We ran DD-r2SCAN + one-dimensional multiphonon theory with HSE06 coupling on the tin-hydrogen pair (Sn$_{\mathrm{Ga}}$–H$_{\mathrm{i}}$) in IGZO (P2/m, #10) (no cation disorder, net spin moment 1 μB in charge state +1 and 0 μB in charge state 0, charge state +1 being a metastable configuration) (remark: one charge is never the lowest (negative U); the pair isn't bound at some charges; one vibration describes it poorly; near or past the s-wave limit, so it only shows fast capture; such values missed their lab check badly, and real capture can be far faster) and found that its electron-capture cross section of the +1 charge state at 300 K, direct multiphonon process is 5.8e-13 cm².